Simulation summary

At the HSE06-D3(BJ)//r2SCAN+rVV10 level, the reaction Mg-O-H* + HfCl4 → Mg-O-HfCl3* + HCl (next cycle's ligand exchange; following O-H* + MgCp2 → O-Mg(C5H5)* + CpH and then O-Mg(C5H5)* + H2O → O-Mg(OH)* + CpH; the grafted Mg is bonded to two O and one OH of the surface) on α-cristobalite SiO2(101) with 4.9 single silanols per nm² (1.63 nm² cell) (remark: r2SCAN+rVV10 missed its lab check on barriers; other bonds change too; the reference surface relaxed to a lower form) shows an activation barrier (from the adsorbed state) of 1.90 eV, a transition-state energy (relative to the separated reactants) of -0.40 eV, a reverse barrier (from the adsorbed products) of 0.28 eV and an overall barrier (largest rise from any state to a later one, desorption included) of 2.13 eV.
According to ωB97M-V/C-PCM//B3LYP-D4, H<sub>2</sub>O<sub>2</sub>-mediated Ge–O bond scission in the GeO<sub>2</sub> model cluster GeCl<sub>2</sub>(OH)-OGeH<sub>3</sub> in water without cleavage of the etchant's O–O bond (3 extra explicit H2O, [etchant] = 1 M, associative pathway) (remark: this method missed its lab check; in ωB97M-V/SMD it lies below a neighboring minimum, so is no barrier from that side) has a Gibbs energy of the first transition state relative to the separated reactants (Ge-O forms and H transfer, 25 °C) of 32.4 kJ/mol and a Gibbs energy of the second transition state relative to the separated reactants (H transfer, 25 °C) of 34.8 kJ/mol.
At the ωB97M-V//ωB97X-D3(BJ) level, the unimolecular decomposition GeClI<sub>2</sub>⁻ → I⁻ + GeClI in vacuum (remark: not checked against measurements) shows a dissociation energy at 0 K of 1.73 eV.
At the r2SCAN+rVV10 level, vacancy-compensated Al-doped Hf<sub>0.5</sub>Zr<sub>0.5</sub>O<sub>2</sub> (monoclinic, P21/c) with 12.5% Al on cation sites and 3.12% vacancies on O sites (coherent with the (001) plane of the polar phase at +2% biaxial strain, in its own most stable orientation, one SQS supercell (Hf<sub>14</sub>Zr<sub>14</sub>Al<sub>4</sub>O<sub>62</sub>)) shows a mean Bader charge of Al of 2.60 e, a mean Bader charge of Hf of 2.71 e, a mean Bader charge of Zr of 2.67 e and a mean Bader charge of O of -1.38 e.
According to r2SCAN+rVV10, the reaction HBr(g) → HBr(surface, split or whole) on initially clean MgO(100) with 5.7 adsorbed HBr molecules per nm² (1.41 nm^2 surface supercell) (remark: not checked against measurements; a rebuilt layer, which a real surface needn't reach) has a mean reaction energy (from zero up to this coverage) of -1.38 eV and a mean reaction energy (from 2.8 per nm² up to this coverage) of -1.30 eV.
At the r²SCAN level, a Ti atom (bonded to 2 O at 2.02 to 2.54 Å, 1 C at 2.14 Å and 3 Al at 2.76 to 3.12 Å; in the electrode's outer plane) in a stack of amorphous HfO2 between Ti3AlC(001) electrodes (remark: one small model of the interface; the stack's own moments are left out) shows a Bader charge of Ti (ground state) of 1.38 e.
At the collision theory for hard spheres 5 Å across level, the gas-phase reaction MoOF4 + Si(O)(OSiH3)2 → MoO(OSiF(OSiH3)2)F3 (second reactant: a molecular model of a silanone, which is an Si=O; surface modeled: silica) (remark: not checked against measurements; no saddle was found, and the real rate may be far lower) shows a log10 of an upper bound on the rate constant in cm³ molecule⁻¹ s⁻¹ (100 °C, high-pressure limit) of -9.6, a log10 of an upper bound on the rate constant in cm³ molecule⁻¹ s⁻¹ (200 °C, high-pressure limit) of -9.6, a log10 of an upper bound on the rate constant in cm³ molecule⁻¹ s⁻¹ (300 °C, high-pressure limit) of -9.5 and a log10 of an upper bound on the rate constant in cm³ molecule⁻¹ s⁻¹ (400 °C, high-pressure limit) of -9.5.
At the RPBE//r2SCAN+rVV10 level, the etch step (*Si)3SiBr + Br2(g) → (*Si)2SiBr2 + *SiBr (Br2 breaking the Si-Si back bond) on Si(111), with one H on each top Si atom (1.15 nm² cell) (remark: not checked against measurements; a ligand bridges two atoms, which the equation doesn't show; other bonds change too) shows a reaction energy (from the separated reactants to the product) of 1.94 eV.
According to r2SCAN+rVV10, CHF<sub>3</sub> adsorbed on a bare Cu<sub>2</sub>O(111) slab (molecularly adsorbed at 0.81 per nm²) (remark: the surface is metastable, as it has a lower form) has a deformation energy of the surface of 0.01 eV, a deformation energy of the adsorbate of 0.01 eV, an interaction energy of the deformed adsorbate and surface of -0.40 eV, a nonlocal dispersion term of the adsorption energy of -0.18 eV, a zero-point energy change on adsorption of 0.01 eV and a highest harmonic wavenumber of the adsorbate of 3110 cm-1.
According to rev-vdW-DF2//r2SCAN+rVV10, the etch step (*Ge)(*GeH)2GeF + HF(g) + H2O(g) → (*Ge)(*GeH)GeF2 + *GeH2 + H2O(g) (HF breaking the Ge-Ge chain bond, with H2O as the proton's relay) on Ge(110) with a single hydrogen atom chemisorbed on each first-layer germanium atom (supercell cross-section 1.36 nm²) (remark: r2SCAN+rVV10 missed its lab check on barriers) has an activation barrier (from the adsorbed state) of 2.14 eV, a transition-state energy (relative to the separated reactants) of 1.23 eV and a reverse barrier (from the adsorbed products) of 0.98 eV.
According to transition-state theory on HSE06-D3(BJ)//r2SCAN+rVV10, the reaction [C6H6N]* + Hf(MeCp)2Me(OMe) → Me* + [C6H6N]Hf(MeCp)2(OMe) (Hf(MeCp)2Me(OMe) = methoxo(methyl)bis(methylcyclopentadienyl)hafnium) at a full inhibitor layer of aniline (bound by aniline + OH* → C6H6N* + H2O; 4.2 per nm²), less one molecule per cell, on a-HfO<sub>2</sub> (6.7 OH/nm²) (in-plane cell area 1.19 nm², pressure of the gas 10 Pa) (remark: not checked against measurements; one patch of a glass that a learned potential made; with estimated vibrations) has a log10 of the net rate per site in s⁻¹, ignoring competing reactions (150 °C) of -22.4, a log10 of the net rate per site in s⁻¹, ignoring competing reactions (250 °C) of -18.9 and a log10 of the net rate per site in s⁻¹, ignoring competing reactions (350 °C) of -16.5.
At the HSE06 on r2SCAN geometries level, an O atom (bonded to 4 In at 2.16 to 2.32 Å) in amorphous In-Ga oxide (In:Ga = 1:1) (defect-free, quenched sample 4) (remark: such values missed their lab check; a learned potential made the glass) shows a quadrupole coupling C_Q of ¹⁷O of -2.07 MHz.